Ga8P7As in F-43m, +1.5% biaxial strain in the (111) plane by DFT-PBE (remark: doubtful) → ε$_{⊥}$ (normal to the (111) plane) -0.576 %
Co$_{2}$Ta in Fd-3m, +1% (111) biaxial strain by DFT-PBEsol (remark: doubtful) → ε$_{⊥}$ (normal to the (111) plane) -0.659 %
cubic zinc sulfide, +2% (111) biaxial strain by DFT-PBE (remark: doubtful) → ε$_{⊥}$ (normal to the (111) plane) -1.149 %